Li$_{5}$Tl$_{2}$ [R$\bar{3}$m], neutral vacant lithium site (Va$_{\mathrm{Li}}$) (site 1 of 3), 28-site supercell
functional: r2SCAN+D3(BJ)
near-Fermi-level density of states (DOS, window half-width ≈ 0.4 eV): 0.337 states/eV per atom

Sc$_{2}$CuSi$_{3}$ [Fmmm], substitutional yttrium on the scandium site (Y$_{\mathrm{Sc}}$) (next to 2 Cu and 10 Si), 1 in every 12 substituted
functional: DFT-PBEsol
near-Fermi-level density of states (DOS, window half-width ≈ 0.4 eV): 0.348 states/eV per atom

LaRhPdGa$_{2}$ [I$\bar{4}$m2], substitutional gold on the palladium site (Au$_{\mathrm{Pd}}$), 1 in every 5 substituted
functional: DFT-r2SCAN
near-Fermi-level density of states (DOS, window half-width ≈ 0.4 eV): 0.611 states/eV per atom

Sn$_{4}$Si$_{2}$Ge$_{5}$N [Cm], close dopant pair
functional: DFT-HSE06
near-Fermi-level density of states (DOS, window half-width ≈ 0.4 eV): 0.109 states/eV per atom